Computed values

CaBiF5 (P21/c)
functional: r2SCAN
size of the Bi NMR quadrupolar coupling C_Q: 216 MHz
frequency of the uppermost Bi NQR line: 35.6 MHz

Y2PoS2 (P-3m1)
functional: r2SCAN+rVV10
conduction-band density-of-states effective mass: 0.94 m0
effective DOS N_c (T = 300 K): 2.3e+19 cm^-3
energy separation to the next conduction band: 1.27 eV
effective mass of holes: 0.80 m0
hole density-of-states effective mass: 1.1 m0
N_v at 300 K: 3e+19 cm^-3

potassium dithioferrate (C2/c)
functional: HSE06
computed smallest direct gap: 2.63 eV

Sc6PdC4 (Cmcm)
functional: r2SCAN
avg. Bader charge (Sc): 1.69 e
avg. Bader charge (Pd): -1.59 e
avg. Bader charge (C): -2.14 e

Ca3RhIn (Fmmm)
functional: r2SCAN
ΔE_f: -0.4 eV per atom

Sr2Ag6Zn (P-3m1)
functional: r2SCAN
modulus of rigidity (G): 13.7 GPa
Young's modulus: 38.1 GPa
Poisson's ratio: 0.39
crystal density: 7.42 g/cm3
modulus of hydrostatic compression: 59.0 GPa
universal elastic anisotropy index: 2.8

PtAuBi (F-43m)
functional: r2SCAN
wavelength of the dip in reflectivity: 610 nm
reflectance at the dip: 50 %

Ca2Ir3ZnGa4 (P-4m2)
functional: r2SCAN
computed E_gap: 0.0 eV